Simulation summary

compound; space group; case; method; result
CdZnSi2As4; I-4; -; HSE06, on the structure from r2SCAN; electronic permittivity in HSE06 10.50
LaTiRuO6; P6322; -; r2SCAN+U; net moment 0.00 μB/atom
PbSbSeSF; C2/m; -; HSE06+D3; "electronic permittivity 8.55; lowest optical vibration at Γ 31 cm⁻¹; highest vibration at Γ, with the longitudinal shift 355 cm⁻¹; birefringence within the layers 0.764"
quartz-type GeO2; -; -; r2SCAN+rVV10; net moment 0.00 μB/atom
Zn2AuGaTe4; I-42m; -; r2SCAN; volume 29.2 Å³/atom
CaAs2O6; P-31m; -; r2SCAN; volume 11.5 Å³/atom
LiBa3CeMgCd4As7; R3m; -; HSE06; lattice thermal conductivity in its best direction at 300 K by the Boltzmann equation in HSE06 3.10 W/(m K)
LiSr4B3P6; Im-3m; -; r2SCAN; energy of formation -0.77 eV/atom
SrB2O3F2; P31m; -; r2SCAN; volume 9.8 Å³/atom
MgCr2O4; Fd-3m; temperature: 600, mass of: Mg, mass: 200.0; Boltzmann equation in r2SCAN+U, with Mg's mass set to 200; "mean width of the phonons, as a share of their frequency, at 600 K by the Boltzmann equation in r2SCAN+U, with one element's mass changed 1.21 %; share of the lattice thermal conductivity that is tunnelling between modes at 600 K by the Boltzmann equation in r2SCAN+U, with one element's mass changed 4.56 %; share of the heat-carrying phonons' scattering that is by four-phonon collisions at 600 K by the Boltzmann equation in r2SCAN+U, with one element's mass changed 7.4 %; free path beyond which half of the heat is carried at 600 K by the Boltzmann equation in r2SCAN+U, with one element's mass changed 62.7 nm"
Cs2Rb3SnP3; P21/c; -; r2SCAN+rVV10; volume 34.8 Å³/atom
Cs2(NO3)Br; Pnma; (021) surface plane; r2SCAN+rVV10; surface energy 0.27 J/m2